{"compound": "Ag", "space_group": "Fm3̄m", "system": "freestanding 1.19-nm-thick (111)-oriented thin film, 5 atomic layers, with 6.9 O atoms/nm² adsorbed in an ordered layer on the top face", "method": "r2SCAN", "remark": "magnetic here, unlike the bulk, perhaps spuriously", "height of O above the film's highest atom [Å]": 1.12, "shortest distance from adsorbed O to Ag [Å]": 2.09}